Task: estimate the DFT (PBEsol) result for RbTl2Tb3S6 (C2/m).
Answer: density ρ 6.279 g/cc, mean nearest-neighbor separation 2.843 Å, lattice constant a 6.923 Å, lattice constant b 11.99 Å, length of lattice vector c 7.765 Å and conventional unit-cell parameter β 107.3 degrees

Task: estimate the DFT (PBEsol) result for orthorhombic Fe2Mn2Ni2Pd (Imm2, #44) (remark: doubtful).
Answer: density ρ 9.557 g/cc, mean nearest-neighbor separation 2.408 Å, lattice constant a 2.507 Å, lattice constant b 3.475 Å, length of lattice vector c 17.76 Å and average distance from Pd to its 11 nearest neighbors 2.566 Å

Q: What does r2SCAN meta-GGA give for tetragonal Se4Ta5 (I4/m, #87)?
A: The density ρ is 12.12 g/cc, the mean nearest-neighbor separation is 2.635 Å, the lattice constant a is 9.937 Å, the length of lattice vector c is 3.387 Å and the average distance from Ta to its 7 nearest neighbors is 2.750 Å.

Task: estimate the r2SCAN meta-GGA result for rhombohedral AlAu3CuGa3Zr4 (R3m, #160).
Answer: density ρ 8.743 g/cc, mean nearest-neighbor separation 2.631 Å, lattice constant a 8.769 Å, length of lattice vector c 10.74 Å, average distance from Au to its 8 nearest neighbors 2.707 Å and average distance from Cu to its 8 nearest neighbors 2.621 Å

Task: estimate the r2SCAN meta-GGA result for tetragonal Al4AuCo4CuIr2Mn4 (I-42m, #121).
Answer: density ρ 9.603 g/cc, mean nearest-neighbor separation 2.540 Å, lattice constant a 5.932 Å, length of lattice vector c 11.88 Å, average distance from Cu to its 8 nearest neighbors 2.543 Å and average distance from Au to its 8 nearest neighbors 2.626 Å

Task: estimate the r2SCAN meta-GGA result for rhombohedral LiNbSe3 (R-3, #148).
Answer: density ρ 4.917 g/cc, mean nearest-neighbor separation 2.502 Å, lattice constant a 6.508 Å, length of lattice vector c 18.60 Å and average distance from Li to its 6 nearest neighbors 2.749 Å

Q: What does HSE06 hybrid DFT give for Al5In3Sb4As4 (Cm)?
A: The density ρ is 4.577 g/cc, the mean nearest-neighbor separation is 2.550 Å, the lattice constant a is 14.88 Å, the lattice constant b is 8.630 Å, the length of lattice vector c is 8.711 Å and the conventional unit-cell parameter β is 124.8 degrees.

Task: estimate the HSE06 hybrid DFT result for monoclinic Al2BGaLi4Se8 (C2, #5).
Answer: density ρ 3.785 g/cc, mean nearest-neighbor separation 2.321 Å, lattice constant a 8.239 Å, lattice constant b 10.23 Å, length of lattice vector c 8.263 Å and conventional unit-cell parameter β 90.05 degrees

Q: What does r2SCAN meta-GGA give for orthorhombic Ba2CoMn2NiP4 (C222, #21)?
A: The density ρ is 5.768 g/cc, the mean nearest-neighbor separation is 2.422 Å, the lattice constant a is 5.355 Å, the lattice constant b is 12.57 Å, the length of lattice vector c is 5.355 Å and the average distance from Co to its 4 nearest neighbors is 2.182 Å.

Task: estimate the r2SCAN meta-GGA result for orthorhombic Ag3CuO8Sc4 (Imm2, #44).
Answer: density ρ 5.302 g/cc, mean nearest-neighbor separation 2.031 Å, lattice constant a 3.218 Å, lattice constant b 24.30 Å, length of lattice vector c 5.566 Å and average distance from Cu to its 2 nearest neighbors 1.863 Å

Q: What does r2SCAN meta-GGA give for K4FeOsRu2O12 (R3m)?
A: The density ρ is 5.548 g/cc, the mean nearest-neighbor separation is 2.066 Å, the lattice constant a is 5.519 Å, the length of lattice vector c is 27.12 Å, the average distance from Fe to its 6 nearest neighbors is 2.024 Å and the average distance from Os to its 6 nearest neighbors is 1.896 Å.

Task: estimate the r2SCAN meta-GGA result for TaNbO5 (Pmc21).
Answer: density ρ 4.869 g/cc, mean nearest-neighbor separation 1.855 Å, lattice constant a 3.559 Å, lattice constant b 5.619 Å, length of lattice vector c 12.07 Å and average distance from Ta to its 5 nearest neighbors 1.928 Å

Task: estimate the r2SCAN meta-GGA result for orthorhombic Al4FeGa2Zn2 (Amm2, #38).
Answer: density ρ 5.414 g/cc, mean nearest-neighbor separation 2.525 Å, lattice constant a 3.049 Å, lattice constant b 12.32 Å, length of lattice vector c 7.086 Å and average distance from Al to its 8 nearest neighbors 2.671 Å

Task: estimate the DFT (PBEsol) result for monoclinic CMn6NSn2 (C2/m, #12).
Answer: density ρ 8.098 g/cc, mean nearest-neighbor separation 2.069 Å, lattice constant a 10.42 Å, lattice constant b 2.957 Å, length of lattice vector c 7.896 Å and conventional unit-cell parameter β 90.15 degrees

Task: estimate the r2SCAN meta-GGA result for Ti4Ru8SnGe3 (Pm-3m).
Answer: density ρ 9.770 g/cc, mean nearest-neighbor separation 2.622 Å, lattice constant a 6.102 Å, average distance from Ge to its 8 nearest neighbors 2.629 Å and average distance from Sn to its 8 nearest neighbors 2.683 Å

Task: estimate the r2SCAN meta-GGA result for Pd6In3Sn5 (Cm).
Answer: density ρ 8.878 g/cc, mean nearest-neighbor separation 2.718 Å, lattice constant a 19.27 Å, lattice constant b 4.225 Å, length of lattice vector c 7.301 Å and conventional unit-cell parameter β 97.25 degrees